Simulation summary

Q: What does RPBE//rev-vdW-DF2 give for CO adsorbed on Ru/Si-terminated CsCl-type RuSi(110) precovered with 6.2 CO per nm² (0.97 nm² cell) (remark: the same calculation in rev-vdW-DF2 missed its lab check on clean surfaces)?
A: The E<sub>ad</sub> (negative = bound) is -0.75 eV and the change in adsorption energy relative to the clean surface (positive = weaker binding) is 0.65 eV.

Task: estimate the HSE06-D3//r2SCAN+rVV10 result for EtOH adsorbed on AlN(10-10), with one OH on each top Al and one H on each top N (coverage 1.08 per nm², intact) (remark: not checked against measurements; the surface is metastable, as it has a lower form).
Answer: energy of adsorption, negative when adsorption is favorable -0.71 eV

Task: estimate the rev-vdW-DF2//r2SCAN+rVV10 result for EtSH adsorbed on a free monolayer of MoSe2 (associative (non-dissociative) adsorption at 0.66 nm⁻²) (remark: not checked against measurements).
Answer: energy of adsorption, negative when adsorption is favorable -0.32 eV

Q: What does HSE06-D3//r2SCAN+rVV10 give for pyridine adsorbed on hydroxylated α-Al2O3(1-102), with 4.1 terminal OH and 4.1 bridging OH per nm² (associative (non-dissociative) adsorption at 0.82 nm⁻²) (remark: not checked against measurements)?
A: The energy of adsorption, negative when adsorption is favorable is -1.66 eV.

Task: estimate the rev-vdW-DF2 result for the BCl<sub>3</sub>/TaC(100) adsorption system with a bare substrate (associative (non-dissociative) adsorption at 0.78 nm⁻²) (remark: the same calculation in r2SCAN+rVV10 missed its lab check).
Answer: energy of adsorption, negative when adsorption is favorable -2.00 eV

Task: estimate the r2SCAN+rVV10//rev-vdW-DF2 result for H<sub>2</sub>(ads) on C54-TiSi<sub>2</sub>(111) (Si-term., 17.6 H/nm² preadsorbed) (cell cross-section 1.36 nm^2) (remark: the same calculation in rev-vdW-DF2 missed its lab check on clean surfaces; the surface itself rearranges; the layer has a lower arrangement that the search missed; the search may have missed a lower arrangement of the layer; may include a further rebuilding of the surface).
Answer: E<sub>ad</sub> (negative = bound) -0.04 eV and change in adsorption energy relative to the clean surface (positive = weaker binding) 0.00 eV

Q: What does ωB97M-V//r2SCAN+rVV10 give for AlMe2(OiPr) adsorbed on fluorinated rutile TiO2(110), with 5.2 terminal F and 5.2 bridging F per nm² (associative (non-dissociative) adsorption at 0.87 nm⁻²) (remark: not checked against measurements; depends on the slab's thickness; counts from the monomer, though the vapour can be largely dimers; the surface is metastable, as it has a lower form; at best metastable, as a reacted form is lower in r2SCAN+rVV10; a bond of the surface opens)?
A: The energy of adsorption, negative when adsorption is favorable is -1.67 eV.

Task: estimate the r2SCAN+rVV10 result for SiH<sub>3</sub>(NiPr<sub>2</sub>) adsorbed on Ge(100)-(2×1) with one OH and one H per dimer, all OH on the same side of the row (associative (non-dissociative) adsorption at 0.78 nm⁻²) (remark: not checked against measurements; at best metastable, as a reacted form is lower in r2SCAN+rVV10).
Answer: energy of adsorption, negative when adsorption is favorable -0.76 eV

Q: What does optB88-vdW//rev-vdW-DF2 give for Co(EtCp)2 adsorbed on Si-terminated CoSi2(111) precovered with 2.0 (EtCp) per nm² (cell cross-section 1.49 nm^2) (remark: the same calculation in rev-vdW-DF2 missed its lab check on clean surfaces; the search may have missed a lower arrangement of the layer)?
A: The E<sub>ad</sub> (negative = bound) is -1.25 eV.

Task: estimate the HSE06-D3//r2SCAN+rVV10 result for SiH(NMe2)3 adsorbed on bare GaN(10-10) (coverage 1.01 per nm², intact) (remark: not checked against measurements; at best metastable, as a reacted form is lower in r2SCAN+rVV10).
Answer: energy of adsorption, negative when adsorption is favorable -2.28 eV

Task: estimate the RPBE-D3//r2SCAN+rVV10 result for ZnEt2 adsorbed on bare rutile GeO2(110) (coverage 0.93 per nm², intact) (remark: not checked against measurements; depends on the slab's thickness; at best metastable, as a reacted form is lower in r2SCAN+rVV10).
Answer: energy of adsorption, negative when adsorption is favorable -0.91 eV

Q: What does RPBE//rev-vdW-DF2 give for RhCl(PF3)2 on Cl-precovered Rh(211) (5.6 Cl/nm²) (surface cell area 1.78 nm²) (remark: the same calculation in rev-vdW-DF2 missed its lab check on clean surfaces; a bond is so stretched that an adsorbate may be little more than its pieces; an adsorbed state may be short-lived; it may split as it lands)?
A: The E<sub>ad</sub> (negative = bound) is -0.28 eV and the change in adsorption energy relative to the clean surface (positive = weaker binding) is 1.94 eV.

Task: estimate the rev-vdW-DF2 result for Si<sub>3</sub>H<sub>8</sub> coadsorbed with a pre-existing acetylacetonate adlayer (1.9 acac per nm²) on a Ni/Si-terminated NiSi(111) slab (1.54 nm² cell, acac: acetylacetonate) (remark: this method missed its lab check on clean surfaces; an adsorbed state may be short-lived).
Answer: E<sub>ad</sub> (negative = bound) -0.52 eV

Q: What does ωB97M-V//r2SCAN+rVV10 give for SiF<sub>4</sub> adsorbate on a clean wurtzite ZnO(10-10) slab (associative (non-dissociative) adsorption at 0.75 nm⁻²) (remark: not checked against measurements)?
A: The energy of adsorption, negative when adsorption is favorable is -1.99 eV.

Task: estimate the rev-vdW-DF2 result for SiCl4 adsorbed on Si-terminated PtSi(011) (axes b < a < c) precovered with 10.1 Pt per nm² (1.58 nm² cell) (remark: this method missed its lab check on clean surfaces).
Answer: E<sub>ad</sub> (negative = bound) -0.61 eV

Task: estimate the rev-vdW-DF2 result for Ni(CO)<sub>4</sub> on Ni-terminated δ-Ni<sub>2</sub>Si(100) (b < a < c setting) with 3.8 Cl nm⁻² preadsorbed (cell cross-section 1.05 nm^2) (remark: this method missed its lab check on clean surfaces; the layer rearranges into a higher form than its reference, and a lower one may exist; it may split as it lands).
Answer: E<sub>ad</sub> (negative = bound) -1.90 eV

Task: estimate the rev-vdW-DF2 result for AlH(CH<sub>3</sub>)<sub>2</sub> adsorbate on the Al-terminated θ-CuAl<sub>2</sub>(001) surface carrying 2.2 hfac nm⁻² (1.83 nm² cell, hfac: hexafluoroacetylacetonate) (remark: this method missed its lab check on clean surfaces; the layer rearranges into a lower form than its reference; the search may have missed a lower arrangement of the layer).
Answer: E<sub>ad</sub> (negative = bound) -1.45 eV

Task: estimate the optB88-vdW//rev-vdW-DF2 result for Ru(cymene)(chd) adsorbed on Ru(10-15) precovered with 11.8 H per nm² (1.69 nm² cell, chd: 1,3-cyclohexadiene, cymene: p-cymene) (remark: the same calculation in rev-vdW-DF2 missed its lab check on clean surfaces; an adsorbate's ring lies on the surface, and has nearly left its metal; an adsorbed state may be short-lived; it may split as it lands).
Answer: E<sub>ad</sub> (negative = bound) -3.18 eV and change in adsorption energy relative to the clean surface (positive = weaker binding) 2.32 eV

Task: estimate the ωB97M-V//r2SCAN+rVV10 result for benzotriazole adsorbed on bare monoclinic HfO2(-111) (associative (non-dissociative) adsorption at 0.76 nm⁻²) (remark: at best metastable, as a reacted form is lower in r2SCAN+rVV10).
Answer: energy of adsorption, negative when adsorption is favorable -1.87 eV

Task: estimate the rev-vdW-DF2 result for Ru(C6H6)(chd) adsorbed on Al-terminated RuAl(100) precovered with 4.3 C2H5 per nm² (1.61 nm² cell, chd: 1,3-cyclohexadiene) (remark: this method missed its lab check on clean surfaces).
Answer: E<sub>ad</sub> (negative = bound) -0.52 eV and change in adsorption energy relative to the clean surface (positive = weaker binding) 0.11 eV

Q: What does r2SCAN+rVV10//rev-vdW-DF2 give for Al(C2H5)2F adsorbed on Al-terminated D023-ZrAl3(110) (remark: the same calculation in rev-vdW-DF2 missed its lab check; some starts fell apart, so it may be short-lived)?
A: The E<sub>ad</sub> (negative = bound) is -1.95 eV and the E<sub>f</sub> (vs. Al(s), CH<sub>4</sub>(g), HF(g), H<sub>2</sub>(g)) is -0.13 eV.

Q: What does HSE06-D3//r2SCAN+rVV10 give for an ethanethiol molecule adsorbed on the clean (110) surface of GaSb (associative (non-dissociative) adsorption at 0.63 nm⁻²) (remark: the same calculation in r2SCAN+rVV10 missed its lab check)?
A: The energy of adsorption, negative when adsorption is favorable is -1.12 eV.

Task: estimate the rev-vdW-DF2//r2SCAN+rVV10 result for atomic N adsorbed on hydroxylated monoclinic ZrO2(001), with 7.5 bridging OH per nm² (coverage 0.93 per nm²) (remark: not checked against measurements; a bond of the surface opens).
Answer: energy of adsorption, negative when adsorption is favorable -2.02 eV and adsorption energy E<sub>ads</sub>, with ½ E(N<sub>2</sub>) as the adsorbate reference 3.14 eV

Task: estimate the rev-vdW-DF2 result for MoBr4 adsorbed on Si-terminated tetragonal MoSi2(112) precovered with 4.0 N(CH3)2 per nm² (1.24 nm² cell) (remark: this method missed its lab check on clean surfaces; an adsorbed state may be short-lived).
Answer: E<sub>ad</sub> (negative = bound) -0.53 eV